Computed values

LAK on r2SCAN geometries run on amorphous In-Zn-O with In:Zn = 2:1, In atom (bonded to 6 O; 3.83 Å from the defect) at interstitial H (charge -1; as a hydroxyl; nearest metals Zn at 2.1 Å, Zn at 2.4 Å, In at 2.7 Å, In at 2.8 Å and In at 2.9 Å) (remark: such values missed their lab check, which had only other elements; a learned potential made the glass; it may ionize in a larger cell; metals trap two of the electrons, and in HSE06 such forms are almost never as stable as charge +1) finished: ¹¹⁵In quadrupolar coupling constant C_Q = 123 MHz
HSE06 on r2SCAN geometries run on amorphous In-Zn-O with In:Zn = 5:1, In atom (bonded to 5 O at 2.11 to 2.23 Å), defect-free, quenched sample 6 (remark: such values missed their lab check, which had only other elements; a learned potential made the glass) finished: ¹¹⁵In quadrupolar coupling constant C_Q = -162 MHz
LAK on r2SCAN geometries run on amorphous In-Ga-O with In:Ga = 2:1, In atom (bonded to 5 O; 3.94 Å from the defect) at an O vacancy holding one H (charge +1; as H on metal; the missing O was bonded to 2 In and 1 Ga; nearest metals In at 1.9 Å, Ga at 2.0 Å, In at 2.5 Å, In at 3.4 Å and In at 3.4 Å) (remark: such values missed their lab check, which had only other elements; a learned potential made the glass) finished: ¹¹⁵In quadrupolar coupling constant C_Q = 119 MHz